DFT results

According to HSE, Mg2SiS4 in No. 121 has a volume of 24 A^3/atom.
At the GGA-PBE level, CsTl4F5 in No. 40 shows a calculated Eg of 2.9 eV.
At the r2SCAN+U+rVV10 level, NiCoO2 in No. 123 shows a volume of 9 A^3/atom.
At the r²SCAN level, Mn2CuAl in No. 225 shows a volumetric mass density of 6.13 g/cm^3, an energy of cohesion of 3.62 eV atom⁻¹ and a total density of states (TDOS) at EF of 0.43 per eV per atom.
According to r2SCAN+rVV10, Pb5Bi2O8 in No. 99 has a volume of 21 A^3/atom.
According to r2SCAN+U, InCrCl3 in No. 15 has a volumetric mass density of 3.63 g/cm^3.
According to r²SCAN, sodium triniobate in No. 72 has a formation energy from the elements of -2.8 eV atom⁻¹.
At the r²SCAN level, NaLaNbMoO6 in No. 4 shows a net magnetization of 0.0 μ_B/atom.
According to r²SCAN, Hf9Zr4Fe23 in No. 157 has a volumetric mass density of 10.05 g/cm^3, a formation energy with respect to competing phases of 45 meV per atom, an energy of cohesion of 5.39 eV atom⁻¹ and a total density of states (TDOS) at EF of 0.55 per eV per atom.
According to r2SCAN+rVV10, Sn2BrF3 in No. 63 has a volume of 21 A^3/atom.
At the r2SCAN linear response, Monte Carlo level, VTcF6 in R-3 (transition: Curie) shows a linear-response Curie temperature TC of 287 K.
According to DD-r2SCANH with spin-orbit coupling, Cu4TiSe4 in No. 215 has a DD-r2SCANH minimum direct gap minus fundamental gap of 0.11 eV.